When S adatom on clean NiAl(110) (θ = 1.08 nm⁻²) is calculated with vdW-DF2, the shortest S-Ni bond length between adsorbate and surface is 2.35 angstrom.

We ran rev-vdW-DF2 on H$_2$S on an otherwise clean Ni(100) surface (coverage 1.04 × 10¹⁴ cm⁻², molecular state) (remark: at best metastable, as a reacted form is lower in r2SCAN+rVV10) and found that its shortest S-Ni bond length between adsorbate and surface is 2.15 angstrom.